{"compound": "orthorhombic (Pca2_1) Hf0.5Zr0.5O2(001) ferroelectric capacitor with Ti-terminated TiN(111) electrodes at zero bias", "system": "8 cation planes thick, ordered alloy, rock-salt TiN strained to fit the film, abrupt single-domain model, polarization counted from cubic fluorite, with 1/2 F added for each outermost cation at its top interface, polarized away from the top interface", "method": "PBEsol with a finer k-mesh on r2SCAN+rVV10 geometries", "remark": "not checked against measurements; the reference film became distorted at an interface; includes any change in the interface's reconstruction", "energy change from the stoichiometric interface (relative to F2 at 0 K, uncorrected) [eV per F added]": -4.38}
{"compound": "MFM capacitor at V = 0 (film: Pca21 Hf0.5Zr0.5O2 (111), both electrodes: Ru (0001))", "system": "6 cation planes thick, ordered alloy, hcp Ru strained to fit the film, abrupt single-domain model, polarization counted from cubic fluorite, with 1/2 F added for each outermost cation at its top interface, polarized toward the top interface", "method": "RPBE on r2SCAN+rVV10 geometries", "remark": "not checked against measurements; includes any change in the interface's reconstruction", "energy change from the stoichiometric interface (relative to F2 at 0 K, uncorrected) [eV per F added]": -3.11}